crystal & case & method & remark & result \\
\hline
aqueous cleavage of the Si-O bond of Si(CH3)(OH)2-OSiH3 (a cluster model of a low-k organosilicate) by water (helped by F⁻) & 3 added explicit waters, c(etchant) = 1 mol/L, along the associative path & ωB97M-V/SMD//B3LYP-D4 & this method missed its lab check & E_elec rel. to isolated reactants (INT, adduct) 9.8 kJ mol⁻¹; electronic energy of TS2 (Si-O bond cleavage and H transfer) relative to the separated reactants 14.9 kJ mol⁻¹ \\
aqueous-phase Si–Si bond scission in the Si(SiH3)2F-SiH3 cluster model of Si through acid hydrolysis by H3O⁺ & 3 added explicit waters, c(etchant) = 1 mol/L, along the associative path & ωB97M-V/SMD//B3LYP-D4 & this method missed its lab check; a structure keeps a stray imaginary mode; probably too high, as the hydronium must stay beside the bond & E_elec rel. to isolated reactants (INT, adduct) 26.3 kJ mol⁻¹ \\